Computed values

crystal	symmetry	system	functional	computed energy gap between occupied and unoccupied states [eV]
monoclinic AuAgTe4	#13	bromine dopant on a tellurium site (3-fold site), 1 in 16	PBEsol	0.000
rhombohedral InGa4AlSb6	#146	neutral interstitial copper atom, 24-atom cell	PBE	0.000